With r²SCAN+rVV10, we obtain for GaN (wurtzite), La content 33.3% of cation sites ((0001) film, equibiaxial strain -1%, one SQS realization (Ga32La16N48), single polarization domain) (remark: this method missed its lab check) a piezoelectric constant d33,f of a clamped film (along its normal) of 3.01 pm/V.
Calculations on MoOBr_ads on molybdenum (321) with rev-vdW-DF2 (remark: this method missed its lab check on binding energies; some starts fell apart, so it may be short-lived) yield a harmonic free energy of adsorption at 10 Pa (200 °C) of -5.61 eV, a harmonic free energy of adsorption at 10 Pa (300 °C) of -5.31 eV and a harmonic free energy of adsorption at 10 Pa (400 °C) of -5.02 eV.
With HSE06-D3(BJ)//r²SCAN+rVV10, we obtain for the reaction EtOH → OEt* + H* (by O-H scission, opening one of the surface's Si-Si bonds; EtOH = ethanol) on H-terminated Si(100)-(2×1), one H per surface dimer atom (1.18 nm² surface unit cell) (remark: r2SCAN+rVV10 missed its lab check on barriers) an activation barrier (from the adsorbed state) of 1.13 eV and a transition-state energy (relative to the separated reactants) of 0.80 eV.
With r²SCAN, we obtain for a Mg_{Hf}-H_{i} pair in ferroelectric orthorhombic HfO2 (lowest-energy configuration for each charge state) (remark: the pair may not be bound; not checked against measurements) a lowest principal value of the elastic dipole (positive if it expands the crystal) (charge -3, Fermi level at the valence band top) of 1.2 eV, a middle principal value of the elastic dipole (positive if it expands the crystal) (charge -3, Fermi level at the valence band top) of 12.2 eV and a highest principal value of the elastic dipole (positive if it expands the crystal) (charge -3, Fermi level at the valence band top) of 15.4 eV.